Calculated properties

r2SCAN+DMFT at 600 K gives NiSeO4 (space group Cmcm) a proportion of the DMFT states at the poorer bandgap edge belonging to one kind of magnetic ion of 0.00 %.

r2SCAN+DMFT at 600 K predicts that CdNi2TeO6 (space group R3, no. 146) has a proportion of the DMFT states at the poorer bandgap edge belonging to one kind of magnetic ion of 0.00 %.

PBEsol+DMFT at 600 K gives CoCrO4 (space group Cmcm, no. 63) a proportion of the DMFT states at the poorer bandgap edge belonging to one kind of magnetic ion of 7 % and a site-averaged persistent magnetic moment μ_Co in DMFT of 2.79 μB.

PBEsol+DMFT at 600 K gives BaCoO2 (space group P3121, no. 152) a proportion of the DMFT states at the poorer bandgap edge belonging to one kind of magnetic ion of 51 %.

PBEsol+DMFT at 600 K predicts that Co7O2(AsO6)(AsO4) (space group Imma, no. 74) has a proportion of the DMFT states at the poorer bandgap edge belonging to one kind of magnetic ion of 0.00 % and a site-averaged persistent magnetic moment μ_Co in DMFT of 2.87 μB.

r2SCAN+DMFT at 600 K predicts that LiMn2N3 (space group Cmc21, no. 36) has a proportion of the DMFT states at the poorer bandgap edge belonging to one kind of magnetic ion of 0.00 %.

PBEsol+DMFT at 600 K gives 1T-Li2MnO2 a proportion of the DMFT states at the poorer bandgap edge belonging to one kind of magnetic ion of 0.00 %.

r2SCAN+DMFT at 600 K predicts that Li2AgF4 (space group C2/c, no. 15) has a proportion of the DMFT states at the poorer bandgap edge belonging to one kind of magnetic ion of 49 %.

r2SCAN+DMFT at 600 K predicts that CaTi3O7 (space group Pnma, no. 62) has a proportion of the DMFT states at the poorer bandgap edge belonging to one kind of magnetic ion of 0.00 %.

r2SCAN+DMFT at 600 K gives ScVO3 (space group Pnma) a proportion of the DMFT states at the poorer bandgap edge belonging to one kind of magnetic ion of 85 %.

PBEsol+DMFT at 600 K gives Li2MnSi2O6 (space group Fdd2) a proportion of the DMFT states at the poorer bandgap edge belonging to one kind of magnetic ion of 0.00 %.

PBEsol+DMFT at 600 K gives Ni2SiO4 (space group Fd-3m, no. 227) a proportion of the DMFT states at the poorer bandgap edge belonging to one kind of magnetic ion of 56 %.

r2SCAN+DMFT at 600 K gives orthorhombic CaMoO3 a proportion of the DMFT states at the poorer bandgap edge belonging to one kind of magnetic ion of 0.00 %.

PBEsol+DMFT at 600 K predicts that MgFeGaO4 (space group Imma, no. 74) has a proportion of the DMFT states at the poorer bandgap edge belonging to one kind of magnetic ion of 41 %.

r2SCAN+DMFT at 600 K predicts that σ-Ni2P2O7 has a proportion of the DMFT states at the poorer bandgap edge belonging to one kind of magnetic ion of 56 %.

r2SCAN+DMFT at 600 K gives Ca2TaMoO6 (space group P21/m, no. 11) a proportion of the DMFT states at the poorer bandgap edge belonging to one kind of magnetic ion of 47 %.

PBEsol+DMFT at 600 K gives Zn2VO4 (space group P4122, no. 91) (double counting: following, bands: pbesol, kelvin: 600) a proportion of the DMFT states at the poorer bandgap edge belonging to one kind of magnetic ion of 79 %.

PBEsol+DMFT at 600 K predicts that CaFeF5 (space group P21/c) has a proportion of the DMFT states at the poorer bandgap edge belonging to one kind of magnetic ion of 60 %.

r2SCAN+DMFT at 600 K predicts that LiNi3O4 (space group C2/m, no. 12) has a proportion of the DMFT states at the poorer bandgap edge belonging to one kind of magnetic ion of 28 %.